[LDA] monoclinic Be2Cd2Zn3S7 in Cm, no. 8, neutral Be vacancy (site 1 of 2), supercell of 42 atoms (remark: doubtful: the moment doesn't fit the electron count, so bands are partly filled on this k-mesh): net spin moment of the cell = 0.635 μB, largest spin moment on one atom = 0.092 μB
[PBEsol] triclinic La4PdSeSO in P-1, no. 2: density of states within about 0.4 eV of the Fermi level = 0.586 states/eV per atom, energy of mixing from La4PdSeS2 and La4PdSeO2 in the P2/m structure = 46.43 meV/atom
[LDA] trigonal Al2Se3 in P3m1, no. 156, 2D sheet, 1-layer (remark: doubtful): electron affinity = 5.3 eV
[r²SCAN] monoclinic AlTiNbO6 in Cc, no. 9, Ge replacing Al, 1 of 4 replaced: net spin moment of the cell = 1 μB, largest spin moment on one atom = 0.411 μB